First-principles data

Eu2PI in #166
functional: r²SCAN
K_0: 33 GPa

NaCoN in #131
functional: r²SCAN
magnetic moment per atom: 0.00 Bohr magnetons per atom

KCuHfTe3 in #63
functional: r²SCAN
density: 6.23 g/cm³
cohesive energy (E_coh): 3.89 eV/atom
D(E_F): 0.02 per eV per atom

PtSiS in Pca21
functional: DD-r²SCANH with spin-orbit coupling
computed band gap E_g: 1.76 eV

MoSeO5 in #8
functional: r²SCAN
magnetic moment per atom: 0.00 Bohr magnetons per atom

Zr5ZnSn3 in #193
functional: PBE
density: 7.53 g/cm³
energy relative to the most stable decomposition products: -59 meV/atom
cohesive energy (E_coh): 5.21 eV/atom
D(E_F): 0.73 per eV per atom

RbAu3Se2 in P-3m1
functional: DD-r²SCANH with spin-orbit coupling
smallest vertical gap relative to the band gap E_g, both from DD-r2SCANH: 0.45 eV

Na4WO5 in #2
functional: PBE
average volume per atom: 12.4 Å³ per atom

Sr6Sn2NF in #225
functional: PBE
enthalpy of formation: -1.16 eV/atom

KInTe2 in #140
functional: r²SCAN+rVV10
K_0: 22 GPa

HfCo2PH in Cmcm
functional: r²SCAN
enthalpy of formation: -0.64 eV/atom

Mn(OH)3 in P1
functional: r²SCAN+U+rVV10
density: 3.08 g/cm³
energy relative to the most stable decomposition products: 36 meV/atom

spinel Lu2MnS4
functional: r²SCAN
magnetic moment per atom: 0.00 Bohr magnetons per atom

La2CdO2Se2 in #137
functional: HSE06
computed minimum direct energy gap: 3.10 eV
lab value: band gap 3.3 eV (tetragonal, approximate)

CoV4Te4 in #87
functional: PBEsol
average volume per atom: 18.9 Å³ per atom

CsAuOF2 in #11
functional: HSE06
average volume per atom: 24.2 Å³ per atom